First-principles data

PtNi3Fe4 (I4/mmm)
functional: RPA@PBEsol
remark: doubtful: it includes the strain energy of another functional's geometry
E_mix (ref. FePt and FeNi, both P4/mmm): 12.93 meV per atom